Simulation summary

compound  case  functional  remark  result
H_i point defect near the interface of a-HfO2 on a-InGaZn4O7  d = 0.7 Å from interface 2 into a-HfO2, bonding: 1 O (q = +1), 1 In + 1 Zn (q = -1)  HISS  one site in one model; one charge is only metastable; its depth differs with its charge; the same calculation in HSE06 missed its lab check  +1/-1 CTL referenced to the VBM of amorphous InGaZn4O7 4.09 eV
oxygen vacancy (V_O) close to the interface between amorphous Al2O3 and amorphous InGaZn4O7  d = 1.4 Å from interface 2 into a-InGaZn4O7, first shell 2 In / 2 Zn  TASK  one site in one model; a metastable level in HSE06; the glass itself may hold the carrier; not converged with the cell's size; a lower structure may be missing; the same calculation in HSE06 missed its lab check  +2/+1 CTL referenced to the VBM of amorphous InGaZn4O7 1.59 eV